First-principles data

With MACE-MPA-0 (machine-learned potential), we obtain for tetragonal IrO₂ (space group P4₂/mnm) (+1.5% biaxial strain parallel to (110)) (remark: without LO-TO splitting) a highest zone-center phonon of 653 cm⁻¹. Experimentally, unstrained IrO2 (rutile, P42/mnm) has a highest zone-centre phonon of 752 cm⁻¹ (A1g, highest of Raman-active modes only, Raman scattering).
Calculations on Mo2SeTe3 (space group P3m1) (-0.8% uniaxial strain along [0001]) with GLLB-SC yield a computed smallest direct gap of 1.075 eV.
Calculations on monoclinic ordered Mg₀.₅Zn₀.₅WO₄ (space group P2) (+1% biaxial strain parallel to (001)) with HSE06 yield a computed smallest direct gap of 4.345 eV.
With PBE, we obtain for tetragonal ordered Sn₀.₂₅Si₀.₂₅Ge₀.₅ (space group P4̄m2) a bulk modulus of 56 GPa.